First-principles data

With DFT (r2SCAN), we obtain for Cu3Ho4Pt (Pm) a density of 10.34 g/cm³, an energy above competing phases of -5 meV/atom and a states at Fermi level of 0.50 per eV per atom.
Calculations on CdZnSeS (R3m) with DFT (r2SCAN) yield a density of 5.00 g/cm³, an energy above competing phases of 86 meV/atom and a cohesive energy of 2.79 eV/atom.
With DFT (r2SCAN), we obtain for K2NiF4-type Ba2O4Zr a density of 6.02 g/cm³, an energy above competing phases of -9 meV/atom and a cohesive energy of 6.40 eV/atom.
Calculations on AsS10Ta2 (P21212) with r2SCAN+D4 yield a density of 3.73 g/cm³ and an energy above competing phases of 67 meV/atom.
With r2SCAN+rVV10, we obtain for BiRbS4Si (P21/c) a density of 4.08 g/cm³, an energy above competing phases of -24 meV/atom and a cohesive energy of 3.86 eV/atom. Measurements on BiRbS4Si (monoclinic) find a density of 4.015 g/cm³ (153 K, X-ray density).
With DFT (r2SCAN), we obtain for Cd2InPd (F-43m) a density of 9.66 g/cm³, an energy above competing phases of 158 meV/atom, a cohesive energy of 2.34 eV/atom and a states at Fermi level of 0.22 per eV per atom.
Calculations on HfSi2Ta3 (Fmm2) with DFT (r2SCAN) yield a density of 13.02 g/cm³, an energy above competing phases of 34 meV/atom, a cohesive energy of 7.24 eV/atom and a states at Fermi level of 0.54 per eV per atom.
Calculations on Ga4HgSb4Te (R3m) with r2SCAN+rVV10 yield a density of 6.15 g/cm³, an energy above competing phases of 15 meV/atom and a cohesive energy of 2.85 eV/atom.
With r2SCAN+rVV10, we obtain for SbSiTe3 (R3m) a density of 6.08 g/cm³, an energy above competing phases of 146 meV/atom, a cohesive energy of 3.02 eV/atom and a states at Fermi level of 0.46 per eV per atom.
Calculations on HoPt (Cmcm) with DFT (r2SCAN) yield a density of 13.86 g/cm³, an energy above competing phases of 10 meV/atom and a states at Fermi level of 0.62 per eV per atom.
Calculations on MgMoO4·H2O (P-1) with DFT (r2SCAN) yield a density of 3.17 g/cm³, an energy above competing phases of -11 meV/atom and a cohesive energy of 4.93 eV/atom.
Calculations on LaIr6B4 (P6/mmm) with DFT (r2SCAN) yield a density of 14.04 g/cm³, an energy above competing phases of 20 meV/atom, a cohesive energy of 7.02 eV/atom and a states at Fermi level of 0.24 per eV per atom.
Calculations on Bi2La4Sn (I-42d) with r2SCAN+rVV10 yield a density of 7.63 g/cm³, an energy above competing phases of 8 meV/atom, a cohesive energy of 4.71 eV/atom and a states at Fermi level of 0.78 per eV per atom.
With r2SCANh, we obtain for Mn5PdS8 (F-43m) a density of 4.06 g/cm³ and an energy above competing phases of 133 meV/atom.
Calculations on Al2SZr4 (C2/m) with r2SCAN+rVV10 yield a density of 5.38 g/cm³, an energy above competing phases of 45 meV/atom, a cohesive energy of 5.77 eV/atom and a states at Fermi level of 0.62 per eV per atom.
Calculations on Ba4Ga3Si (Amm2) with optB86b-vdW yield a density of 4.90 g/cm³, an energy above competing phases of 37 meV/atom and a states at Fermi level of 1.10 per eV per atom.
Calculations on V3MoO6 (R3) with DFT (r2SCAN) yield a density of 5.57 g/cm³, an energy above competing phases of 35 meV/atom and a cohesive energy of 6.10 eV/atom.
With DFT (r2SCAN), we obtain for BeCdS2 (I-42d) a density of 4.04 g/cm³, an energy above competing phases of 35 meV/atom and a cohesive energy of 3.67 eV/atom.
Calculations on Sn4Zr5 (P63/mcm) with r2SCAN+rVV10 yield a density of 7.76 g/cm³, an energy above competing phases of -41 meV/atom, a cohesive energy of 5.52 eV/atom and a states at Fermi level of 0.47 per eV per atom.
Calculations on BaMg2O7Si2 (C2/c) with DFT (r2SCAN) yield a density of 3.72 g/cm³, an energy above competing phases of 3 meV/atom and a cohesive energy of 6.04 eV/atom.
Calculations on LTT La2NiO4 with r2SCAN+U yield a density of 6.95 g/cm³ and an energy above competing phases of 10 meV/atom. In experiments on La2NiO4 (Fmmm), the density is 7.02 g/cm³ (powder, 298 K, from literature cell parameters, X-ray density).
Calculations on MoNbO6Sr2 (C2/m) with r2SCAN+rVV10 yield a density of 5.94 g/cm³, an energy above competing phases of 1 meV/atom and a cohesive energy of 6.35 eV/atom.
Calculations on Cu2GeMgTe4 (I-42m) with DFT (r2SCAN) yield a density of 5.36 g/cm³, an energy above competing phases of 28 meV/atom and a cohesive energy of 3.14 eV/atom.
Calculations on Cr2O9Sc4 (P-3c1) with DFT (r2SCAN) yield a density of 4.30 g/cm³, an energy above competing phases of 61 meV/atom and a cohesive energy of 6.57 eV/atom.